With r²SCAN+rVV10, we obtain for the reaction C5H5* + H* → CpH (ligand's removal by adsorbed hydrogen; following CpH → C5H5* + H*) on unpassivated Pt(111) surface (1.07 nm² cell) (remark: not checked against measurements; its electronic state is in doubt) an energy barrier of 0.96 eV, a ΔE‡_rev (adsorbed products) of 0.79 eV and an overall barrier height, largest energy difference between any state and a later, higher one, counting desorption of 2.82 eV.